1. Pd₂Cu₆Ge [C2/m, #12]: r²SCAN L* (CIELAB colour) 82, CIELAB a* (+ red, − green) 2, yellowness (b*) 3, CIE 1976 a,b chroma 3
2. CuAu₄Zn₄ [I4/mmm, #139]: r²SCAN volume-normalised absorption cross-section of a small spherical particle in water over 400–700 nm 19 μm²/μm³, volume-normalised absorption cross-section of a small spherical particle in water over 700–1350 nm 1.7 μm²/μm³